Simulation summary

Within DFT (r2SCAN), As on Al's site near the interface of Al2O3 on cation-terminated In0.5Ga0.5As(001) (5.8 Å into the amorphous Al2O3 from interface 1, the upper cation-terminated (001) face of In0.5Ga0.5As against Al2O3, at a site bonded to 5 O) (remark: one site in one model; one charge is only metastable; includes a wider rearrangement of the stack; not converged with the cell's size; the same calculation in HSE06 missed its lab check) is found to have a Fermi level position above the In₀.₅Ga₀.₅As VBM where the stable charge state changes between +2 and 0 of -0.66 eV and a Fermi level position above the In₀.₅Ga₀.₅As VBM where the stable charge state changes between +1 and 0 of -1.57 eV.